Crystal, Space group, System, Functional, Remark, Specific surface energy [J/m^2]
rhombohedral GaAlN2, No. 166, "(11-20)-oriented surface, film thickness 7.4 Å", PBE, -, 2.3
hexagonal ZnAg3, No. 194, "(0001)-oriented surface, film thickness 11.6 Å", r2SCAN+D4, doubtful: it includes the strain energy of another functional's geometry, 1.1
trigonal InGaSb2, No. 156, "(11-20)-oriented surface, film thickness 8.9 Å", PET-MAD-S 1.6 (machine-learned potential), -, 0.4
orthorhombic W2Mo, No. 69, "(001)-oriented surface, film thickness 20.0 Å", PBE, doubtful: it includes the strain energy of another functional's geometry, 3.1
FeNi3B2, Fmm2, "(110) surface, 5.4 Å film", PBE, -, 2.3
orthorhombic WHfO4, No. 31, "(100)-oriented surface, film thickness 4.6 Å", PBE, -, 1.6
Mg2SSe, R3m, "(11-20) surface, 10.1 Å film", PBE, doubtful: it includes the strain energy of another functional's geometry, 0.5
orthorhombic ZrNiSi2, No. 31, "(010)-oriented surface, film thickness 5.7 Å", PBE, -, 2.0